rhombohedral Ta₃W (R-3m, no. 166), (0001) surface plane, slab thickness = 3.8 Å by r2SCAN+SOC → WF 3.8 eV
MgNi₂Si₂, (100)-cut slab, slab thickness of about 11 Å, surface indexed in the ordered cell by mBEEF → WF 4.8 eV